a-HfSiO₄ covered by IrTi
functional: r²SCAN
remark: a learned potential made the glass
work function of the metal surface exposed by separating the interface: 3.503 eV
rigid work of separation: 2.006 J m⁻²

Ca₃WO₆(101̄) [P2₁/c]/NaInS₂(101̄4) [R3̄m] heterostructure
functional: r2SCAN+rVV10 with HSE06 band edges
hole barrier from Ca₃WO₆ into NaInS₂: -1.34 eV
electron barrier from NaInS₂ into Ca₃WO₆: 0.48 eV

Ta₃Au/AlN(0001) stack
functional: r2SCAN with HSE06 band edges
remark: this method failed its lab check
n-SBH: 2.54 eV
p-SBH: 3.07 eV

NdSF(001) [P4/nmm]/FeSi(100) [P2₁3] stack
functional: r2SCAN+rVV10
W_sep: 1.29 J m⁻²
shortest film–substrate distance: 2.26 angstrom
interfacial dipole: 0.28 eV

Ti₃Al(202̄1) [P6₃/mmc]/Si₃Ge(110) [P4̄m2] [diamond structure (100)] stack
functional: r2SCAN+rVV10
remark: this method failed a lab check: work of separation
W_sep: 3.01 J m⁻²

P63/mmc V2GaC(0001) on Fm-3m NaH(100)
functional: r2SCAN+rVV10
remark: this method failed a lab check: work of separation
W_sep: 1.01 J m⁻²

Fe₂O₃(0001) [R3̄c]/SrCaSn(001) [Pnma] stack
functional: r2SCAN+rVV10
W_sep: 2.52 J m⁻²
shortest film–substrate distance: 2.22 angstrom
interfacial dipole: 0.94 eV

SrGe/ZnO(0001̄) stack
functional: r²SCAN
specific interface energy γ_i: -0.25 J m⁻²

Ru₂B₃/AlN(101̄0) stack
functional: r²SCAN
specific interface energy γ_i: 2.38 J m⁻²

HfC(110) covered by Ta(110)
functional: r2SCAN+rVV10
interface spacing: 1.25 angstrom

BaO(100) [Fm3̄m]/Au₂O₃(010) [Fdd2] stack
functional: r2SCAN+rVV10
W_sep: 1.74 J m⁻²
shortest film–substrate distance: 2.04 angstrom
interfacial dipole: -3.16 eV

InGaP (In content 75%)/GaAsP (P content 68.75%) heterojunction, pseudomorphic on GaAs(001)
functional: HSE06 + SOC
electron barrier from In₀.₇₅Ga₀.₂₅P into GaAs₀.₃₁₂₅P₀.₆₈₇₅: 0.227 eV
hole barrier from In₀.₇₅Ga₀.₂₅P into GaAs₀.₃₁₂₅P₀.₆₈₇₅: -0.185 eV
calculated E_g(In₀.₇₅Ga₀.₂₅P): 1.615 eV
calculated E_g(GaAs₀.₃₁₂₅P₀.₆₈₇₅): 1.656 eV

substitutional Si on the Ga site at the Pd(001)/GaAs(001) interface, areal density 1.56 × 10¹⁴ cm⁻²
functional: HSE
remark: a coarse k-mesh; a lone dopant may differ; an idealized interface; the same calculation in r2SCAN failed its lab check on Si and Ge
ΔΦ_Bn (doped − undoped): -0.08 eV

Ti₂GaC(0001) [P6₃/mmc]/Zn₃P₂(100) [P4₂/nmc] stack
functional: r2SCAN+rVV10
remark: this method failed a lab check: work of separation
W_sep: 3.61 J m⁻²

Hf₅Si₃(101̄0) [P6₃/mcm]/NdHg(110) [Pm3̄m] stack
functional: r2SCAN+rVV10
W_sep: 2.81 J m⁻²
shortest film–substrate distance: 2.94 angstrom
ΔΦ (Hf₅Si₃ relative to NdHg): 0.60 eV

InSe(0001) [P6̄m2]/BaTiO₃(100) [P4mm] stack
functional: r2SCAN+rVV10
W_sep: 0.34 J m⁻²
shortest film–substrate distance: 3.07 angstrom
interfacial dipole: -0.24 eV